bare Co(0001) substrate, ordered monolayer of the thiol C11H24OS (R-SH → RS* + ½ H2, R = 11-hydroxyundecyl), 3.81 molecules per nm², 1 per cell / rev-vdW-DF2 (remark: this kind of calculation missed its lab check; such tilts were far too large) / off-normal tilt of the molecular chains: 48 °
clean copper (111) surface, reaction HfCp(NMe2)3 → C11H22HfN3* + H* (by C-H scission; HfCp(NMe2)3 = (cyclopentadienyl)tris(dimethylamido)hafnium) at a full inhibitor layer of trichloro(propyl)silane (bound by Si(nPr)Cl3 → SiC3H7Cl2* + Cl*; 2.0 per nm²), 1.48 nm² cell, gas at 10 Pa / transition-state theory on rev-vdW-DF2//r2SCAN+rVV10 (remark: not checked against measurements; the inhibitors move aside, over an unknown barrier; with estimated vibrations) / activation energy for reaction out of the adsorbed state from the Arrhenius equation at 250 °C: 0.70 eV / log10 k<sub>fwd</sub> (k<sub>fwd</sub> in s⁻¹, adsorbed reactant) at 250 °C: 6.0 / base-10 logarithm of the reactive sticking coefficient, 250 °C: -7.0